DFT results

With r2SCAN, we obtain for Ba1 Ca1 S1 Se1 [No. 1] a hole mass (harmonic mean over directions) of 0.552 m_e, a highest zone-centre vibration of the computed cell of 222.4 cm⁻¹ and an energy of mixing from BaCaS2 and BaCaSe2 in the R-3m structure of 7.135 meV/atom.
With AM05, we obtain for Ga1 K1 S3 Se1 Si1 [No. 1] (remark: doubtful) a hole mass (harmonic mean over directions) of 1.629 m_e.
Calculations on strontium aluminum tantalate (Sr2AlTaO6) [No. 12] with PBEsol (remark: doubtful) yield a hole mass (harmonic mean over directions) of 1.177 m_e.
With r2SCAN+rVV10, we obtain for Ir1 Mn3 Rh2 Sn3 Ti3 [No. 44] (remark: doubtful: the gap is so narrow that the bands may be inverted) a hole mass (harmonic mean over directions) of 0.338 m_e.
With LDA (VWN), we obtain for Br1 Ca4 I1 P2 [No. 10] a hole mass (harmonic mean over directions) of 0.729 m_e.
Calculations on NaBaScWO6 [F-43m] with PBEsol (remark: doubtful) yield a hole mass (harmonic mean over directions) of 1.549 m_e.
Calculations on Cd6S2Te3Se [Cm] with r2SCAN yield a hole mass (harmonic mean over directions) of 0.238 m_e, a shear modulus (Hill average) of 14.94 GPa, a Young's modulus (Hill average) of 40.51 GPa, a highest zone-centre vibration of the computed cell of 263.6 cm⁻¹, an energy of mixing from Cd3STe2 and Cd3SSe2 in the P3m1 structure of 5.226 meV/atom and a Poisson's ratio (Hill average) of 0.355.
With r2SCAN, we obtain for SrY2Se4 [Fd-3m] (remark: doubtful) a hole mass (harmonic mean over directions) of 1.013 m_e.
With r2SCAN+D3(BJ)-ATM, we obtain for Ba2CdAl2O6 [C2/m] (remark: doubtful) a hole mass (harmonic mean over directions) of 1.484 m_e.
Calculations on As1 Cd4 P7 [No. 3] with PBEsol (remark: doubtful) yield a hole mass (harmonic mean over directions) of 0.634 m_e.
Calculations on Cl1 S3 Tl1 [No. 160] with LDA yield a hole mass (harmonic mean over directions) of 2.157 m_e.
Calculations on Al1 As2 Ga1 In2 Sb2 [No. 6] with HSE06 (remark: doubtful) yield a hole mass (harmonic mean over directions) of 0.102 m_e.
With r2SCAN, we obtain for KInO2 [P63/mmc] (remark: doubtful) a hole mass (harmonic mean over directions) of 1.750 m_e.
With optB88-vdW, we obtain for Ga2 In1 N5 Sc2 [No. 12] (remark: doubtful) a hole mass (harmonic mean over directions) of 0.523 m_e.
With r2SCAN, we obtain for Se1 Te3 Zn4 [No. 121] a hole mass (harmonic mean over directions) of 0.239 m_e.
Calculations on Hf2 S2 Se4 Sn1 [No. 156] with r2SCAN+D3(BJ) yield a hole mass (harmonic mean over directions) of 0.293 m_e.
With LDA, we obtain for In3GaAlP5 [Cm] a hole mass (harmonic mean over directions) of 0.188 m_e and an energy of mixing from Ga4AlP5 and In4AlP5 in the Imm2 structure of 6.885 meV/atom.
Calculations on Be2 Ge1 P3 Sb1 Si1 [No. 1] with r2SCAN yield a hole mass (harmonic mean over directions) of 0.236 m_e, a highest zone-centre vibration of the computed cell of 576.7 cm⁻¹ and an energy of mixing from Be2Ge2P3Sb and Be2Si2P3Sb in the C2 structure of 0.351 meV/atom.
Calculations on Cl6 Pd1 Tl2 [No. 225] with BLYP (remark: doubtful) yield a hole mass (harmonic mean over directions) of 2.108 m_e.
Calculations on K2CdGeCl6 [R3] with r2SCAN yield a hole mass (harmonic mean over directions) of 0.802 m_e.
With HISS+SOC, we obtain for Al1 As2 In3 P1 Sb1 [No. 8] a hole mass (harmonic mean over directions) of 0.162 m_e and an energy of mixing from In3AlAs2Sb2 and In3AlAs2P2 in the Cmm2 structure of 17.73 meV/atom.
Calculations on B1 N2 Na2 Rb1 [No. 139] with MS1 (remark: doubtful) yield a hole mass (harmonic mean over directions) of 2.438 m_e.
With LDA, we obtain for Al1 Ga2 In2 N5 [No. 44] a hole mass (harmonic mean over directions) of 0.873 m_e.
Calculations on Al4 Ga1 N5 [No. 44] with r2SCAN+D4 yield a hole mass (harmonic mean over directions) of 0.892 m_e.
Calculations on Ba2Ca2SiGeTe8 [Pm] with PBEsol (remark: doubtful: the gap is so narrow that the bands may be inverted) yield a hole mass (harmonic mean over directions) of 0.338 m_e.
With r2SCAN-L, we obtain for MgZnSb2O7 [C2] (remark: doubtful) a hole mass (harmonic mean over directions) of 5.381 m_e.
With r2SCAN+rVV10, we obtain for Mg5 Ni1 O6 [No. 12] a hole mass (harmonic mean over directions) of 1.518 m_e and a largest spin moment on one atom of 1.665 μB.
Calculations on Hg1 Pb2 Se5 Sn2 [No. 8] with r2SCAN yield a hole mass (harmonic mean over directions) of 0.213 m_e.
Calculations on Cd2 Cs2 Na2 Se1 Te3 [No. 5] with optB88-vdW yield a hole mass (harmonic mean over directions) of 0.375 m_e.
Calculations on lutetium tantalate (LuTaO4) [No. 12] with SOGGA11 (remark: doubtful) yield a hole mass (harmonic mean over directions) of 4.284 m_e.
Calculations on barium metaniobate (BaNb2O6) [No. 12] with mBJ (remark: doubtful) yield a hole mass (harmonic mean over directions) of 1.924 m_e.
Calculations on NaTaN2 [R-3m] with PBEsol (remark: doubtful) yield a hole mass (harmonic mean over directions) of 0.343 m_e.